Calculated properties

An In atom (bonded to 5 O; 3.83 Å from the defect) at interstitial H (charge +1; as a hydroxyl; nearest metals In at 2.4 Å, In at 2.6 Å, Ga at 2.9 Å, In at 3.0 Å and Ga at 3.1 Å) in InGaZnO₄ (amorphous) was studied in r2SCAN (remark: not checked against measurements; a learned potential made the glass; without the cell's charged background, about 0.2 eV higher per unit of positive charge; with the core hole its sign may differ), where its initial-state In 1s core-level binding energy shift relative to the In average in the defect-free film equals -0.36 eV and its initial-state chemical shift of the In 1s XPS binding energy from the same atom's defect-free value equals 0.04 eV.